With r2SCAN+rVV10 on rev-vdW-DF2 geometries, we obtain for an ordered monolayer of the phosphonic acid C8H19O3P (R-PO(OH)2 → RPO3H* + ½ H2, R = octyl) on (110) face of bare copper (3.72 molecules per nm², 1 per cell) (remark: not checked against measurements) a bare-substrate work function of 4.55 eV. With BEEF-vdW on rev-vdW-DF2 geometries, we obtain for an ordered monolayer of the carboxylic acid C12H24O3 (R-COOH → RCOO* + ½ H2, R = 11-hydroxyundecyl) on (111) face of bare aluminum (4.15 molecules per nm², 2 per cell) (remark: not checked against measurements) a bare-substrate work function of 4.27 eV. Calculations on an ordered monolayer of the sulfonic acid C12H26O3S (R-SO3H → RSO3* + ½ H2, R = dodecyl) on (111) face of bare iridium (3.93 molecules per nm², 1 per cell) with rev-vdW-DF2 (remark: not checked against measurements) yield a bare-substrate work function of 5.78 eV.